{"formula": "hexagonal Zr₄Al₃C₆", "sg": "P6₃/mmc, No. 194", "xc": "MACE-MPA-0 (machine-learned potential)", "V/N [A^3/atom]": 12}
{"formula": "rhombohedral BaSrO₂", "sg": "R3̄m, No. 166", "case": "(112̄0) in-plane biaxial strain of -2.4%", "xc": "PET-OMat-S (machine-learned potential)", "V/N [A^3/atom]": 19}
{"formula": "trigonal NaLiS₂", "sg": "P3m1, No. 156", "case": "(0001) in-plane biaxial strain of +1.5%", "xc": "PET-OMat-S (machine-learned potential)", "V/N [A^3/atom]": 20}
{"formula": "rhombohedral La₂ScFeO₆", "sg": "R3̄, No. 148", "case": "under 20 GPa pressure", "xc": "r2SCAN", "V/N [A^3/atom]": 11}
{"formula": "RuPdNi2Ge4", "sg": "Pm", "case": "-1.5% biaxial strain in the (001) plane", "xc": "PBEsol", "V/N [A^3/atom]": 14}
{"formula": "rhombohedral CdZnTe₂", "sg": "R3m, No. 160", "xc": "PW91", "V/N [A^3/atom]": 33}
{"formula": "W2MoReSe8", "sg": "Pm", "case": "+2.4% uniaxial strain along [100]", "xc": "optB88-vdW", "V/N [A^3/atom]": 22}
{"formula": "trigonal ZrSiC₂", "sg": "P3m1, No. 156", "case": "(0001) in-plane biaxial strain of +2%", "xc": "LDA", "V/N [A^3/atom]": 13}